crystal	symmetry	method	formation energy per atom [eV atom⁻¹]
Cs2HfO3	Cmcm	r2SCAN+rVV10	-2.76